Computed values

HSE06 gives ordered In0.5Ga0.5Sb(110) surface [Pmn2_1, #31] (film 8.7 angstroms in thickness) a valence band maximum below the vacuum level of 4.94 eV.
SevenNet-0 (machine-learned potential) gives Ag1 Al1 La1 Y1 [P4mm, #99] a volume per atom of 26.1 A^3/atom.
r2SCAN predicts that a neutral aluminum antisite on the nickel site (AlNi) in Al2 Cu2 Ni1 Pt1 Ti2 [P-4m2, #115] (supercell of 32 atoms) has a density of electronic states g(E) within roughly 0.4 eV on either side of the Fermi level of 0.404 states/eV per atom.
vdW-DF2 gives Cu1 Ga2 Zr6 [P-62m, #189] a volume per atom of 21.5 A^3/atom.
r2SCAN predicts that a neutral Tl vacancy in LaHg2Tl [Fm-3m] (32-atom cell, from the pure elements) has a formation energy of 0.75 eV.
PBEsol predicts that Fe5 Ge1(11-20) surface [P-3m1, #164] (film 8.0 angstroms in thickness) has a work function φ of 4.92 eV.
r2SCAN gives substitutional tin on the gallium site (SnGa) (site 2 of 2) in Ga2 Mn1 O4 [I-4, #82] (1 out of 10) (remark: doubtful: the moment doesn't fit the electron count, so bands are partly filled on this k-mesh) a total spin moment per cell of 25.04 μB and a largest local spin magnetic moment μ_spin of 4.239 μB.
vdW-DF3-opt1 predicts that substitutional tungsten on the zirconium site (WZr) in C3 N3 Nb2 Zr4 [C2/m, #12] (1 out of 12) (remark: doubtful: it includes the strain energy of another functional's geometry) has a substitution energy of 3.11 eV.
rev-vdW-DF2 predicts that ordered W0.375Mo0.625 [Im-3m, #229] has a density of electronic states g(E) within roughly 0.4 eV on either side of the Fermi level of 0.611 states/eV per atom.
HSE06 gives Al3 C3 Hf4 Nb2 [C2/c, #15] an enthalpy of formation of -0.77 eV/atom.
SCAN+rVV10 gives a neutral zinc vacancy defect (VZn) (site 2 of 2) in Cd1 Mg3 S6 Zn2 [R3m, #160] (48-site supercell, all Δμ = 0 relative to the elemental phases) (remark: doubtful: it includes the strain energy of another functional's geometry) a formation energy of 4.41 eV.
PBEsol predicts that ordered Si0.5Ge0.5 [Fmmm, #69] has a volume per atom of 22.5 A^3/atom.
HSEsol predicts that Ag5 Br1 F4(100) surface [I4/m, #87] (film 3.9 angstroms in thickness) has a calculated bandgap of 2.31 eV.
r2SCAN+rVV10 gives Ca1 Sn2 Te3 [P-3m1, #164] a volume per atom of 32.2 A^3/atom.
AM05 predicts that substitutional arsenic on the silicon site (AsSi) in La1 Mg2 Si2 [I4/mmm, #139] (6.25% As-doped) has a density of electronic states g(E) within roughly 0.4 eV on either side of the Fermi level of 0.421 states/eV per atom.
PBEsol predicts that substitutional gallium on the niobium site (GaNb) in wolframite InNbO4 (1 out of 4) has a substitution energy of 7.75 eV.